First-principles data

MgTe (R3m, No. 160), (0001) in-plane biaxial strain of -0.5% by DFT-HSE06 => calculated band gap Eg 3.30 eV; vs lab value: unstrained MgTe (phase not stated): band gap = 3.6 eV